Simulation summary

At the DD-PBE0 on HSE06 geometries level, W on Hf's site next to a vacancy of Hf in monoclinic HfO2 in P21/c (charge -1, spin 1/2, about C1 symmetry, nucleus: Hf with 7 O at 2.05 to 2.21 Å, 2.11 Å from the atom with the most spin) (remark: this charge is never the stable one; the isotropic part lacks core polarization) shows a ¹⁷⁷Hf Fermi contact hyperfine interaction of -25.1 MHz and a ¹⁷⁷Hf dipolar HFC A<sub>dip</sub> (A∥ = A<sub>iso</sub> + 2A_dip) of -0.60 MHz. At the r2SCAN on HSE06 geometries level, Ga on Hf's site next to La on Zr's site in HfZrO4 in Pc (polar orthorhombic phase, Hf and Zr in alternate (001) planes, charge -1, spin 1/2, about C1 symmetry, nucleus: Hf with 7 O at 2.02 to 2.31 Å, 2.12 Å from the atom with the most spin) (remark: this charge is never the stable one; the isotropic part lacks core polarization) shows a ¹⁷⁷Hf Fermi contact hyperfine interaction of -7.08 MHz and a ¹⁷⁷Hf dipolar HFC A<sub>dip</sub> (A∥ = A<sub>iso</sub> + 2A_dip) of 1.28 MHz. According to HSE06, a pair made of a silicon-on-hafnium antisite and the hafnium vacancy (Si<sub>Hf</sub>–V<sub>Hf</sub>) in tetragonal HfSiO<sub>4</sub> in No. 141 (charge 0, spin 1, about C1 symmetry, nucleus: Hf with 8 O at 1.98 to 2.38 Å, 3.98 Å from the atom with the most spin) (remark: the isotropic part lacks core polarization) has a ¹⁷⁷Hf Fermi contact hyperfine interaction of -5.83 MHz and a ¹⁷⁷Hf dipolar HFC A<sub>dip</sub> (A∥ = A<sub>iso</sub> + 2A_dip) of -0.23 MHz.